First-principles data

Within r2SCAN+rVV10, a T-phase (P42/nmc) Hf$_{0.5}$Zr$_{0.5}$O$_{2}$ (100) film with 8 layers of metal ions and vacuum on both sides (indexed using lattice parameters 3.6, 3.6 and 5.2 Å, alternating planes of hafnium and zirconium, uptake of 3 HF per 37 Å² cell on each face) (remark: not checked against measurements; it may have no barrier to the lower form; sensitive to the arrangement of H; only metastable) is found to have a spacing between cation layers 7 and 8 (counted from the face with the higher vacuum level) of 1.669 Å.